{"compound": "HfTiNbN3", "space_group": "P3m1", "method": "PBEsol", "average volume per atom [Å³/atom]": 10.4}
{"compound": "ordered CdTe0.5S0.5", "space_group": "P-4m2, #115", "method": "LDA", "remark": "doubtful: the gap is so narrow that the bands may be inverted", "electron effective mass [m0]": 0.03}